DFT results

r²SCAN+rVV10 predicts that the reaction O-H* + AlMe3 → O-AlMe2* + CH4 (AlMe3 = trimethylaluminium) on amorphous SiO2 with 4.1 OH per nm² (1.45 nm² cell) (remark: one patch of a glass that a learned potential made; the slab has a lower form) has a final-state (FS) bond length of the new Al–O bond of 1.83 Å.